RPBE gives Cl diffusion within the Σ5 symmetric tilt grain boundary with (310) boundary plane and [001] tilt axis in fcc Ag (remark: the same calculation in r2SCAN missed its lab check) an excess energy of Cl on a substitutional site over the most favorable Cl configuration there of 0.00 eV, an energy difference between the substitutional Cl–vacancy pair on Ag sites and the most stable state of Cl there of 0.07 eV and a relative energy of the Cl interstitial or interstitialcy, referenced to the most stable Cl state there of 0.24 eV.